Calculated properties

- α-cristobalite silicon dioxide: PBEsol (remark: doubtful) Poisson's ratio (Hill) -0.229; vs experimental value: Poisson's ratio -0.16 (α-cristobalite, average over directions)